According to r2SCAN, AlBaLiMg$_{2}$N$_{4}$Sr (P2$_{1}$/m) has a formation energy of -0.91 eV/atom.

At the r²SCAN+rVV10 level, the (110) surface of OsGe2 (C2/m) shows a surface energy of 1.69 J/m2.